DFT results

Formula, Space group, Method, Result
monoclinic ordered Ac2Se1.5S0.5Te, Cm, r2SCAN, hole effective mass m_h* harmonically averaged over directions 0.473 mₑ; mixing enthalpy with respect to P-3m1 Ac2S2Te and P-3m1 Ac2Se2Te 5.719 meV atom⁻¹
CsKH2Cl4, I422, PBEsol, hole effective mass m_h* harmonically averaged over directions 1.295 mₑ; single-crystal elastic constant C11 17.29 GPa; single-crystal elastic constant C12 17.89 GPa; single-crystal elastic constant C13 8.55 GPa; single-crystal elastic constant C33 19.35 GPa
BeZn2CdTe4, P-42m, TM, hole effective mass m_h* harmonically averaged over directions 0.258 mₑ
cubic Sr6GeO8, Fm-3m, PBEsol, hole effective mass m_h* harmonically averaged over directions 1.250 mₑ; polycrystalline shear modulus in the Voigt-Reuss-Hill approximation 57.47 GPa; isotropic Young's modulus in the Voigt–Reuss–Hill (VRH) scheme 143.8 GPa; single-crystal elastic constant C11 183.3 GPa; single-crystal elastic constant C12 52.99 GPa